Calculated properties

aqueous conversion of [Co(OH)3(H2O)3] (octahedral, singlet) to [Co(OH)3(H2O)] (tetrahedral, quintet), mass-balanced with liquid-phase water / LC-ωPBE-D3(BJ)/SMD//B3LYP-D4 with no outer waters (remark: not checked against measurements) / standard Gibbs energy change at 25 °C -23.4 kJ/mol
abstraction Si2H6(g) + H(g) → SiH3SiH2(g) + H2(g) / PBE0-D3(BJ)//ωB97X-D3(BJ) (remark: the same calculation in ωB97M-V missed its lab check on activation energies) / activation enthalpy ΔH‡ at 298 K for the doublet pathway from isolated reactants -1.2 kJ/mol
α-GaN, V_Ga–V_N center, total magnetization (μB): 1 for q = -1, 0 for q = -2 / r²SCAN / generalized coordinate change ΔQ, charge states -1/-2 1.44 amu^½ Å / largest atom displacement on changing charge state, -1/-2 0.09 Å
Y_Hf + V_O complex at the (100)-plane 180° domain wall in Pca2₁ orthorhombic HfO2, with the tetragonal pattern reversed and the polar layers in register, charge +1, defect at (0, 0, 0) and (0.25, -0.25, -0.25) of the non-polar parent's cell, 3-fold O site, one defect per 51 Å² of wall / LDA on r2SCAN+rVV10 geometries (remark: not checked against measurements; the defect changes its form as the wall passes; uncorrected for its images' field, which can attract the wall) / magnitude of ΔE between the domains on either side of the wall 0.159 eV
non-crystalline HfO2 layer over a non-crystalline Al2O3 underlayer, Al atom (bonded to 3 O at 1.81 to 1.84 Å and 1 Hf at 2.90 Å; 1.6 Å from the defect's centre; 1.2 Å into the amorphous Al2O3 from the interface) at an O vacancy (charge 0; 0.5 Å into the amorphous Al2O3 from the interface) in a stack / HSE06 ΔSCF (remark: atoms' shifts narrowly missed their lab check; one small model of the interface; the frozen core made Al's shifts 12% off in test molecules) / ΔBE(Al 2p) vs. the interior mean of defect-free amorphous Al2O3 -1.40 eV
amorphous InGaZnO4 of low density (4.75 g/cm³), O atom (bonded to 1 In, 1 Ga and 1 Zn; 3.20 Å from the defect) at interstitial H (charge -1; as H on metal; nearest metals Zn at 1.7 Å, In at 2.1 Å, Zn at 2.9 Å, In at 2.9 Å and Ga at 3.3 Å) / LAK on r2SCAN geometries (remark: such values missed their lab check; a learned potential made the glass; usually not the lowest form at this charge) / ¹⁷O quadrupole coupling constant (C_Q) 4.41 MHz
gaseous PbOF2, name: difluorooxolead / r2SCAN-D4//ωB97X-D3(BJ) (remark: not checked against measurements) / ionization energy without geometry relaxation 11.03 eV / adiabatic IE 10.79 eV / EA_vert 2.50 eV / adiabatic electron affinity Eea 4.04 eV
distorted cubic TaN(100) without adsorbates, surface Ta atom (bonded to 5 N, and to O of the adsorbate; 0.7 Å below the adsorbate-free surface's top heavy atom; one of 2 alike) beside intact adsorbed Mo(CO)6, 0.65 nm⁻² coverage / r2SCAN on r2SCAN+rVV10 geometries (remark: the thin slab distorts; the surface is metastable, as it has a lower form) / ground-state partial charge on Ta from Bader analysis 1.99 e / Bader charge on core-ionised Ta, counting the hole's positive charge 1.50 e
layered hexagonal (held flat) Al0.67Sc0.33N with Be on 2.08% of the cation sites and O on 2.08% of the anion sites, stress-free, one quasi-random Al31Sc16BeN47O cell / GGA-PBEsol (remark: the same calculation in HSE06 missed its lab check) / computed bandgap energy (counting any defect levels) 1.5 eV
N-terminated rock-salt TiN(111) / hcp Ru(0001) junction, sequence from the lowest layer up, 7:9 near-coincidence of surface cells, strains within 1.2%, 19° rotation between one crystal's close-packed rows and the next's / r2SCAN + Landauer transport (remark: this method missed its lab check on sharp joins of pure metals; an idealized interface) / RA product 1.21 fΩ m² / mean probability of reflection for electrons arriving from the underlying TiN 60.0 % / average reflection probability R for electrons incident from the upper Ru side 69.1 % / Landauer–Büttiker conductance per unit area 0.5331 ×10¹⁵ S/m²
gaseous MoCl(CO)⁺, quintet, cation of: carbonylchloromolybdenum / ωB97X-D3(BJ) / Mo-Cl internuclear distance 2.209 Å / Mo-C internuclear distance 2.144 Å / C-Mo-Cl bond angle 97 degrees
N adatom on the Ir(111) surface with an initial NH areal density of 5.8 nm⁻², A = 1.03 nm² / rev-vdW-DF2 (remark: this method missed its lab check on clean surfaces) / energy of formation from NH3(g) and H2(g) 1.17 eV / ΔE_ads relative to the clean surface (positive = weaker adsorption) 0.68 eV
polar orthorhombic Hf0.5Zr0.5O2 whose cation sites are 6.25% La and 6.25% Sc, with 3.12% of the O sites vacant to compensate, zero external stress, single Hf14Zr14La2Sc2O62 SQS cell, lowest-lying free (unconstrained) switching path found, 32-f.u. cell / HSE06 on r2SCAN+rVV10 geometries (remark: not checked against measurements; the polar phase is strongly distorted) / activation barrier for ferroelectric switching 81.9 meV per formula unit
C (Fd-3m), Bi on C's site / HSE (remark: not converged with the cell's size; this method missed its lab check on levels) / emission linewidth at 300 K for hole capture by the 0 charge state 0.47 eV
Mo (Im-3m, #229), Pb_Mo / PBEsol + defect scattering theory / residual resistivity per atomic percent in the dilute limit 6.75 μΩ cm per at.%
In-Ga-Zn oxide (amorphous, 1:1:2 metal atomic ratio), In atom (bonded to 5 O; to 6 O without the defect; 3.89 Å from the defect) at interstitial H (charge -1; as a hydroxyl; nearest metals Ga at 2.5 Å, In at 2.7 Å, Ga at 2.8 Å, In at 3.0 Å and Zn at 3.1 Å) / r²SCAN (remark: not checked against measurements; a learned potential made the glass; the structure isn't a minimum in HSE06; metals trap two of the electrons, and in HSE06 such forms are almost never as stable as charge +1; includes a lasting rearrangement of the glass; without the cell's charged background, about 0.2 eV higher per unit of positive charge; with the core hole its sign may differ) / In 1s binding energy shift in the initial-state approximation, relative to the In mean in the pristine film -0.15 eV / initial-state ΔBE(In 1s) vs. the same atom without the defect 0.22 eV
amorphous Ga-Zn oxide (Ga:Zn = 5:1), Ga atom (with a share of the trapped electrons; neighbours O at 1.88, 1.91 and 2.01 Å; nearest metal Ga at 2.64 Å; 1.57 Å from the defect) at an O vacancy (charge 0; the missing O was bonded to 3 Ga; nearest metals Ga at 1.6 Å, Ga at 1.6 Å, Ga at 2.3 Å, Ga at 3.3 Å and Ga at 3.7 Å) / r²SCAN (remark: a learned potential made the glass) / change in atomic-sphere s occupancy Δns (same atom, with the defect minus without) 0.10
β-Si3N4(0001) functionalized with 6.0 NH2 and 6.0 NH per square nanometer, reaction N-H* + SiMe3(NHSiMe3) → N-SiMe2(NHSiMe3)* + CH4 (first ligand exchange), simulation cell of area 1.50 nm² / HSE06-D3(BJ)//r2SCAN+rVV10 with a CCSD(T) cluster correction (remark: r2SCAN+rVV10 missed its lab check on barriers) / transition-state energy above the adsorbed reactants 2.41 eV / relative energy of the TS (separated reactants = 0) 1.72 eV / backward activation energy from the adsorbed product complex 3.38 eV / overall activation energy (maximum energy increase from any state to any later state, including desorption) 2.41 eV
Al(CH2CHCH2)(C2H5) on Al/Co-terminated CoAl(110) / r2SCAN+rVV10//rev-vdW-DF2 (remark: the same calculation in rev-vdW-DF2 missed its lab check; the slab's lower magnetic state isn't used) / formation energy E_f with respect to solid aluminum and gaseous CH4 and H2 2.20 eV
Al(CH3)2Br on Al/Sc-terminated Al3Sc(111) / RPBE//rev-vdW-DF2 (remark: the same calculation in rev-vdW-DF2 missed its lab check on binding energies; some starts fell apart, so it may be short-lived) / G_ads (harmonic), 10 Pa, 200 °C 0.74 eV / G_ads (harmonic), 10 Pa, 300 °C 1.01 eV / G_ads (harmonic), 10 Pa, 400 °C 1.28 eV
a Si dangling bond (backed by two Si and one O) near the interface of HfO2/SiO2 on Si(001), 0.5 Å into the Si from interface 4, the lower (001) face of Si against SiO2, total charge 0, reaction: Si-H + NH3 → Si-NH2 + H2 / HSE (remark: one path at one site in one model; the molecule starts bonded to another atom; not checked against measurements) / barrier for the forward reaction 2.67 eV
the gas-phase dissociation PhNMe2 → Ph + NMe2, parent molecule: N,N-dimethylaniline / PBE0-D3(BJ)//ωB97X-D3(BJ) (remark: not checked against measurements) / dissociation energy at 0 K 3.91 eV
bare Mo(110) vs. amorphous Si3N4, NH2 and NH densities 4.3 and 4.3 nm⁻², initial uptake of MoCl5 after the inhibitor benzenethiol (100 Pa; a full layer wherever it stays), precursor supplied at 10 Pa / transition-state theory on r2SCAN+rVV10 (no better than guessing on published processes) (remark: this method missed its lab check on sticking probabilities; first steps on ideal surfaces, not a film's selectivity; one patch of a glass that a learned potential made; the limits are for a further step that takes 1 s or no time; the slab has a lower form; this approach missed its lab check on selectivity; uptake on Mo(110) may be too high; uptake on Si3N4 may be too high) / lower bound on log10 of the ratio of uptake rates, Mo(110) to Si3N4, at 550 °C 11.4 / upper bound on log10 of the uptake-rate ratio, Mo(110) to Si3N4, at 550 °C 19.2
adsorbate-free GaP(001) in the 2×4 mixed-dimer structure, reaction PH3(g) → PH2* + H* (dissociative adsorption; PH2 goes to the Ga atom and H to the P atom) at the two atoms of one dimer (bare Ga and bare P), surface supercell of 2.36 nm² / r2SCAN+rVV10 / d(P-Ga) of the new bond, product 2.34 Å / d(H-P) of the new bond, product 1.42 Å
[NbF7]²⁻(aq), capped trigonal prismatic, singlet / B3LYP-D4/C-PCM with 12 explicit outer waters / average Nb–F bond length 1.972 Å / number of solute–H···OH₂ hydrogen bonds to the outer waters 0.00 / number of H-bonds accepted from outer-shell waters 7
Cu (Fm-3m, #225), substitutional Ta-Cl pair (both on Cu sites), cell with 108 lattice sites, actual separation 4.58 Å, nominal site separation 4.37 Å, 2 mutual host neighbours / PBEsol on rescaled r2SCAN geometries (remark: the same calculation in r2SCAN missed its lab check on indium's pairs in Cu and Ag; the interaction reaches far, so further shells and periodic images may matter) / Eb (positive if bound) 0.079 eV
O in place of one Si atom in the top plane of the Si-terminated MnP-type RhSi(011) surface, lattice constants ordered b < a < c, oxygen displaced from the site upon relaxation / rev-vdW-DF2 (remark: this method missed its lab check on pure metals) / E_f(O_Si) referenced to H2O(g) − H2(g) and solid Si 2.27 eV / segregation energy relative to the equivalent site 4.2 Å below the surface (negative if this site is favored) -1.60 eV
SiO2 (P3121, #152), α-quartz type, uniaxial deformation normal to (11-20), no lateral cell relaxation / r²SCAN / energy relative to the unstrained structure at 1.2% tensile strain 0.5 meV/atom / energy relative to the unstrained structure at 3% tensile strain 3.1 meV/atom / energy relative to the unstrained structure at 6% tensile strain 12.9 meV/atom / energy relative to the unstrained structure at 9% tensile strain 31.0 meV/atom / energy relative to the unstrained structure at 12% tensile strain 59.1 meV/atom / energy relative to the unstrained structure at 15% tensile strain 99.6 meV/atom
elementary step cyclo[C(CHC)CCHCHCH]_ads → cyclo[C(CHC)CCCHCH]_ads + H_ads at the Al-terminated RuAl(100) surface / rev-vdW-DF2 / length of the breaking C-H bond in the transition state 1.56 Å / magnitude of the imaginary frequency at the transition state in the rigid-slab approximation 1378 cm-1 / net Bader charge of the adsorbate at the transition state -3.44 e / ΔZPE‡ (forward) -0.19 eV
zinc-blende AlAs, V_Al, most stable configuration of each charge state / HSE (remark: the same atoms are lower as another defect; the spin is unsure; not checked against measurements) / shift of the defect formation energy on -1.5% hydrostatic volume change, q = +1, Fermi level pinned at the valence band maximum 27 meV / shift of the defect formation energy on +1.5% hydrostatic volume change, q = +1, Fermi level pinned at the valence band maximum -49 meV / formation energy shift for q = +1 at EF = EV under +2% in-plane biaxial strain on (001), energetically preferred orientation -16 meV / strain-induced shift in formation energy for the lowest-energy defect orientation, uniaxial stress along [110], -1% strain, q = +1, EF = E_VBM 58 meV / strain-induced shift in formation energy for the lowest-energy defect orientation, uniaxial stress along [110], +1% strain, q = +1, EF = E_VBM 1 meV
reaction Ni(acac)2(g) + SiH3CH3(g) → NiSi(s) + 1/2 CH2CCHCCH(g) + 3/2 CH3CCH(g) + 4 CO(g) + 6 H2(g), acac: acetylacetonate / r2SCAN+rVV10//rev-vdW-DF2 (remark: this method missed its lab check, putting depositions too far uphill) / ΔE_elec of reaction 11.59 eV / ΔrG at 200 °C, pi = 1 bar for every gas 3.33 eV / ΔrG at 300 °C, pi = 1 bar for every gas 1.91 eV / ΔrG at 400 °C, pi = 1 bar for every gas 0.48 eV
initially bare bixbyite-type Y2O3(111) after O → 2 Cl exchange at 4.6 O sites per nm², reaction O(surface) + Cl2(g) → 2 Cl(surface) + 1/2 O2(g), cell area 1.94 nm² / rev-vdW-DF2//r2SCAN+rVV10 (remark: not checked against measurements; a rebuilt layer, which a real surface needn't reach) / mean differential reaction energy over the range from zero to this coverage -1.73 eV